Within r2SCAN molecular dynamics, one impact of a neutral 25 eV Ar atom on bare Si(100) p(2x2) slab with tilted dimers (incidence at 30° to the normal, projectile path 0.69 Å from Si at the surface top and 1.27 Å from Si 1.4 Å under the surface top, 0 K slab, depths from the highest atom of the host, negative above it) (remark: one trajectory, not a mean) is found to have an increase in potential energy at t = 1.2 fs of 0.00 eV, an increase in potential energy at t = 7.1 fs of 0.16 eV, an increase in potential energy at t = 13.1 fs of 1.06 eV, an increase in potential energy at t = 19.2 fs of 3.75 eV, an increase in potential energy at t = 26.3 fs of 9.41 eV and an increase in potential energy at t = 37.7 fs of 7.07 eV.

One impact of a neutral 5 eV F atom on amorphous SiO2 with 1.4 free OH per nm² (incident along the normal, aimed at a point 0.1 Å from the highest Si atom, on a line that passes 1.28 Å from O at the top and 1.96 Å from H 0.1 Å above the top, slab at 0 K, depths below the host's highest atom, negative above it) was studied in r2SCAN molecular dynamics (remark: the total energy wasn't well conserved; one trajectory, not a mean; a learned potential made the glass), where its increase in potential energy at t = 85 fs equals 2.14 eV, its increase in potential energy at t = 125.5 fs equals 1.77 eV, its increase in potential energy at t = 184.7 fs equals 1.44 eV, its increase in potential energy at t = 263.8 fs equals 0.73 eV, its increase in potential energy at t = 304.3 fs equals 0.93 eV and its increase in potential energy at t = 385.3 fs equals 0.44 eV.